rev-vdW-DF2 run on a single F adatom on monolayer MoTe2 (remark: the same calculation in r2SCAN+rVV10 missed its lab check on barriers) finished: hopping diffusion barrier in the easiest direction = 0.120 eV
transition-state theory on PBEsol run on a single Mn adatom at a close-packed step of Rh(100) (remark: the same calculation in r2SCAN+rVV10 missed its lab check on barriers) finished: rate per path of descending the step by a hop (25 °C) = 5.5e-07 s⁻¹, rate per path of descending the step by a hop (100 °C) = 0.0034 s⁻¹, rate per path of descending the step by a hop (250 °C) = 71 s⁻¹, rate per path of descending the step by a hop (400 °C) = 18000 s⁻¹
rev-vdW-DF2 run on otherwise hydrogen-terminated Si(110) surface, band of the rock of SiH2 bonded to Ge and Si (mixed with the rock of SiH3 bonded to Si; one mode per cell) at the reacting site after the step Si2H6(g) → Si2H5* + H* (at two bonded surface atoms (bare Ge and bare Ge)), 1.3 nm² cell (remark: not checked against measurements; the product may have lower forms; less sure, as it couples to atoms that were held) finished: infrared intensity (per cell, field normal to the surface) = 0.5 km/mol
DFT-HSE06 run on nitrogen on the oxygen site near the interface of a-HfO2 on a-InGa3Zn2O8, 0.6 Å into the amorphous InGa3Zn2O8 from interface 1, at a site bonded to 1 Ga + 1 Hf + 1 Zn (remark: one site in one model; this method missed its lab check) finished: isotropic N-14 hyperfine coupling of the atom with the most spin (charge state +4) = 49.9 MHz
HSE06 ΔSCF on r2SCAN geometries run on amorphous Ga-Zn-O with Ga:Zn = 5:1, O atom (neighbours Ga at 1.86 Å (which has 4 O), Ga at 1.86 Å (4 O), Ga at 1.90 Å (4 O)), defect-free, quenched sample 7 (remark: not checked against measurements; a learned potential made the glass) finished: core-level O 1s binding-energy shift (relative to its element's mean in the defect-free film) = 0.19 eV
LAK on r2SCAN geometries run on amorphous In-Ga oxide (In:Ga = 1:5), O atom (bonded to 3 Ga at 1.82 to 1.93 Å), defect-free, quenched sample 6 (remark: such values missed their lab check; a learned potential made the glass) finished: quadrupole coupling C_Q of ¹⁷O = 5.86 MHz
DFT-r2SCAN run on Hf at the Rh/TiN coincidence phase boundary with (111) planes facing each other and Ti-terminated TiN, substituting on the most compressed Rh site, one solute atom per 1.00 nm², matched at 16:13 surface cells, rotated by 13.9°, TiN strained by -0.4% and -0.4% (remark: not checked against measurements; an idealized interface, with no sites tried inside the TiN) finished: segregation energy from a substitutional site in bulk Rh (negative if bound) = 0.31 eV
rev-vdW-DF2 run on a single Ag adatom on bare TiC(100) (remark: the same calculation in r2SCAN+rVV10 missed its lab check on metal adatoms) finished: adsorption energy from the free atom (negative if bound) = -1.648 eV